Calculated properties

CdZnO2 (space group I-42d), neutral Zn vacancy, 32-atom cell by r²SCAN => net spin magnetization integrated over the cell 1.922 Bohr magnetons, largest local magnetic moment (spin contribution) 0.341 Bohr magnetons
chalcopyrite magnesium silicon arsenide, Rh at the Mg position, on 1 of 16 sublattice sites by PBEsol+SOC => net spin magnetization integrated over the cell 0.990 Bohr magnetons, largest local magnetic moment (spin contribution) 0.376 Bohr magnetons, maximum absolute site-resolved orbital moment m$_{orb}$ 0.045 Bohr magnetons
scheelite-type barium molybdate, Na at the Ba position, on 1 of 4 sublattice sites by PBEsol => net spin magnetization integrated over the cell 1 Bohr magnetons, largest local magnetic moment (spin contribution) 0.082 Bohr magnetons
calcium metagermanate perovskite (space group Pnma), K at the Ca position, 25% K doping by MGGAC (remark: doubtful: the moment doesn't fit the electron count, so bands are partly filled on this k-mesh) => net spin magnetization integrated over the cell 0.736 Bohr magnetons, largest local magnetic moment (spin contribution) 0.105 Bohr magnetons
ordered Sc$_{0.75}$In$_{0.25}$N (space group I4/mmm), Si at the In position, on 1 of 4 sublattice sites by PBEsol (remark: doubtful) => net spin magnetization integrated over the cell 0.330 Bohr magnetons, largest local magnetic moment (spin contribution) 0.038 Bohr magnetons
MoO4P (space group Cmcm, No. 63), point defect Mn(Mo), 1 in 8 by PBEsol (remark: not the ground state) => net spin magnetization integrated over the cell 25 Bohr magnetons, largest local magnetic moment (spin contribution) 4.189 Bohr magnetons
Li3VOF5 (space group P1), Sc substituting for V, 1 in 4 by LDA+U => net spin magnetization integrated over the cell 2 Bohr magnetons, largest local magnetic moment (spin contribution) 0.793 Bohr magnetons
TaBiBa$_2$O$_6$ (space group R$\bar{3}$), La at the Ta position, on 1 of 4 sublattice sites by mTASK (remark: doubtful) => net spin magnetization integrated over the cell 2.001 Bohr magnetons
ordered Sc$_{0.125}$Ga$_{0.125}$Al$_{0.75}$N (space group Pm), neutral missing N atom (site 4 of 8), 32-atom supercell by r²SCAN (remark: doubtful) => net spin magnetization integrated over the cell 0.125 Bohr magnetons, largest local magnetic moment (spin contribution) 0.014 Bohr magnetons
HfGeO4 (space group I41/a), La substituting for Hf, 1 in 4 by PBEsol => net spin magnetization integrated over the cell 1 Bohr magnetons, largest local magnetic moment (spin contribution) 0.119 Bohr magnetons
ZnFr$_4$P$_2$ (space group R$\bar{3}$m), Si at the P position, on 1 of 8 sublattice sites by EV93 => net spin magnetization integrated over the cell 1 Bohr magnetons, largest local magnetic moment (spin contribution) 0.169 Bohr magnetons
CsCuCdSe2 (space group C2/m), neutral Cu vacancy, 30-atom cell by optPBE-vdW (remark: doubtful) => net spin magnetization integrated over the cell 0.463 Bohr magnetons, largest local magnetic moment (spin contribution) 0.079 Bohr magnetons
α-strontium metasilicate, Ni at the Si position (site 2 of 2), on 1 of 6 sublattice sites by PBEsol+U => net spin magnetization integrated over the cell 4 Bohr magnetons, largest local magnetic moment (spin contribution) 2.096 Bohr magnetons
Zn$_5$MgO$_6$ (space group P2), neutral missing Zn atom (site 3 of 3), 24-atom supercell by r²SCAN => net spin magnetization integrated over the cell 2 Bohr magnetons, largest local magnetic moment (spin contribution) 0.370 Bohr magnetons
Hf2TiV2S10 (space group P-3m1), Bi substituting for V, 1 in 6 by r2SCAN+rVV10 => net spin magnetization integrated over the cell 4.003 Bohr magnetons
2H-tungsten disulphide (space group P6$_3$/mmc), Ag at the W position, on 1 of 8 sublattice sites by rMS-RPBEl (remark: doubtful: the moment doesn't fit the electron count, so bands are partly filled on this k-mesh) => net spin magnetization integrated over the cell 0.539 Bohr magnetons, largest local magnetic moment (spin contribution) 0.076 Bohr magnetons
TiZr$_2$Pb$_3$O$_9$ (space group P3m1), neutral Li interstitial, 30-atom supercell by LDA (remark: doubtful) => net spin magnetization integrated over the cell 0.000 Bohr magnetons, largest local magnetic moment (spin contribution) 0.001 Bohr magnetons
K2CoSnO4 (space group I-4), neutral Sn vacancy, 32-atom cell by r²SCAN => net spin magnetization integrated over the cell 16 Bohr magnetons, largest local magnetic moment (spin contribution) 2.892 Bohr magnetons
In6Ga2As7Sb (space group Cm), neutral Sb-on-In antisite (site 3 of 6), 48-atom cell by LDA (remark: doubtful) => net spin magnetization integrated over the cell 0.268 Bohr magnetons, largest local magnetic moment (spin contribution) 0.041 Bohr magnetons
CdSr$_2$As$_2$ (space group Cmc2$_1$), neutral missing As atom (8-fold site), 30-atom supercell by PBEsol => net spin magnetization integrated over the cell 0.980 Bohr magnetons, largest local magnetic moment (spin contribution) 0.085 Bohr magnetons
Ga$_2$Na$_2$GeSe$_6$ (space group Fdd2), Al at the Ge position, on 1 of 4 sublattice sites by r²SCAN (remark: doubtful: the moment doesn't fit the electron count, so bands are partly filled on this k-mesh) => net spin magnetization integrated over the cell 0.777 Bohr magnetons, largest local magnetic moment (spin contribution) 0.111 Bohr magnetons
Mn2AgSnSe4 (space group I-42m), Pb substituting for Sn, 1 in 4 by HSE06 => net spin magnetization integrated over the cell 0.000 Bohr magnetons, largest local magnetic moment (spin contribution) 4.334 Bohr magnetons
α-PbO2-type SnO2 (space group Pbcn), Au substituting for Sn, 25% Au by mBJ => net spin magnetization integrated over the cell 1 Bohr magnetons, largest local magnetic moment (spin contribution) 0.383 Bohr magnetons
MoVTi$_2$C$_4$ (space group R3m), Mn at the vanadium position, on 1 of 4 sublattice sites by r²SCAN (remark: doubtful) => net spin magnetization integrated over the cell 3.297 Bohr magnetons